## Co2FeMn (space group P4/mmm)
DFT (r2SCAN) results
shear modulus: 124 GPa
elastic modulus: 310 GPa

## ThCaSb2 (space group R-3m)
r2SCAN+rVV10 results
volume: 32.6 A^3/atom

## ordered In0.875Al0.125Bi (space group F-43m)
r2SCAN+rVV10 results
bulk modulus K: 39 GPa

## Ruddlesden-Popper Mn2K3F7
r2SCAN+U+rVV10 results
formation energy: -3.02 eV atom⁻¹